According to r2SCAN meta-GGA, tetragonal TiCaN2 (space group P4/nmm) has a density of 3.58 g cm⁻³, an energy above the lowest-energy combination of other phases of -92 meV per atom and a crystal binding energy relative to isolated atoms of 5.73 eV/atom.
At the r2SCAN+rVV10 level, orthorhombic MgHF(010) (space group Pmn2_1) shows a surface energy γ of 0.71 J m⁻².
At the r2SCAN meta-GGA level, monoclinic ScCuSe2 (space group C2/m) shows a formation enthalpy of -1.29 eV/atom.
At the r2SCAN meta-GGA level, GdPtP (space group P-6m2) shows a formation enthalpy of -1.48 eV/atom.